Calculated properties

Calculations on Ta substituting for Mo (site 1 of 3) in Mo3VS3Te5 (P1) (1 in 6) with rVV10 (remark: doubtful: it relaxed to a cell whose proportions differ from the given one's by over 8%) yield a substitution energy of -0.68 eV. With HSE06, we obtain for Lu substituting for Sc in Sc2MnPd9 (P4/mmm) (1 in 4) a substitution energy of -0.09 eV.